Simulation summary

Within r²SCAN+rVV10, Br6HgRbTa [#163] is found to have a bromine 4p band centre (filled states only, valence band top at zero) of -2.96 eV.

Within r²SCAN+rVV10 shifted to the HSE06 gap, Cl3N2Rb4 [#15] is found to have a long-wavelength limit of the optical refractive index n∞ of 1.57, a high-frequency dielectric constant of 2.46, a n at 589 nm of 1.59, an optical anisotropy Δn in the long-wavelength limit of 0.048, a birefringence value (Δn) at λ = 589 nm of 0.073 and a direct absorption edge (α = 1 μm⁻¹) of 1.90 eV.

YPt4Ga [Cmcm] was studied in r2SCAN, where its minimum platinum–gallium bond distance d_min equals 2.42 angstrom, its minimum Pt–Pt interatomic distance equals 2.76 angstrom and its minimum yttrium–platinum bond distance d_min equals 2.80 angstrom.

MnSb3Zr5 [#189] was studied in r2SCAN, where its modulus of the Mn atomic spin moment with SO coupling equals 3.38 μ_B.

Within r2SCAN, Ga2Pt8Sn [#12] is found to have a mean Pt Bader volume of 17.4 Å^3, a mean Ga Bader volume of 9.9 Å^3 and a mean Sn Bader volume of 14.3 Å^3.

Tl2Cu(SeO4)2·6H2O Tutton's salt was studied in r²SCAN+U, where its E_f equals -1.03 eV atom⁻¹.

Within HSE06, Br6Cd2Mg [#12] is found to have a theoretical energy band gap of 4.23 eV.

InPd5S [#123] was studied in r2SCAN, where its imaginary part of the interband dielectric function at 3 eV equals 11 and its imaginary part of the interband dielectric function at 5 eV equals 5.5.

The 119Sn Mössbauer spectrum of InGa2SnS6 [C2/c] was studied in r2SCAN, where its isomer shift (IS) at the Sn site relative to CaSnO3 or SnO2 equals 2.64 mm/s, its Sn quadrupole splitting equals 0.23 mm/s, its electric field gradient Vzz at Sn equals -2.66 ×10²¹ V/m² and its ηQ(Sn) equals 0.44.

C14H5AsO5S2W [#2] was studied in r²SCAN+rVV10, where its avg. Bader charge (W) equals 1.53 e, its avg. Bader charge (H) equals 0.10 e, its avg. Bader charge (C) equals 0.19 e, its avg. Bader charge (As) equals 0.69 e, its avg. Bader charge (O) equals -1.19 e and its avg. Bader charge (S) equals 0.28 e.

Within r2SCAN, Mg5NiY [#63] is found to have an unscreened Drude plasma frequency ħω_p of 4.16 eV, a smallest eigenvalue of the unscreened plasma frequency tensor of 3.27 eV, a lowest plasmon energy of 11.70 eV, a Q_LSP (−ε′/ε″) at 633 nm of 0.71, a solar absorptance of an opaque sample of 26 % and a visible light transmittance of a 10 nm film of 22 %.

B2Na5O13P3 [#4] was studied in r2SCAN, where its energy above the convex hull equals 0.0 meV atom⁻¹, its cohesive energy of the solid equals 5.30 eV atom⁻¹ and its mass density equals 2.71 g/cm3. When it is measured, the density is 2.68 g/cm³.

Within r2SCAN, NbRh6Ga5 [Immm] is found to have an absorption cross section per unit volume of a small sphere in water from 400 to 700 nm of 11 μm²/μm³ and an absorption cross section per unit volume of a small sphere in water from 700 to 1350 nm of 4.7 μm²/μm³.

Ni2SbSc5 [#140] was studied in r2SCAN, where its Fermi-level DOS projected onto Sc 3d orbitals (per eV per Sc atom) equals 0.92, its Fermi-level DOS projected onto Ni 3d orbitals (per eV per Ni atom) equals 0.27, its Fermi-level DOS projected onto Sb 5s orbitals (per eV per Sb atom) equals 0.014 and its Fermi-level DOS projected onto Sb 5p orbitals (per eV per Sb atom) equals 0.12.

Within r2SCAN, CrHfW [#74] is found to have a free-carrier plasma frequency of 3.88 eV, a r.m.s. Fermi speed of 4.90 ×10⁵ m/s, a ρλ of 17.2 ×10⁻¹⁶ Ω m², a lowest plasma frequency ωp of 3.68 eV, a largest principal value of ωp of 4.02 eV and a resistivity scaling figure of merit ρλ for the best axis of 15.7 ×10⁻¹⁶ Ω m².

Within r²SCAN+rVV10, AuCuK4Sb2 [#12] is found to have a mean K Bader volume of 23.7 Å^3, a mean Cu Bader volume of 26.7 Å^3, a mean Au Bader volume of 37.5 Å^3 and a mean Sb Bader volume of 48.7 Å^3.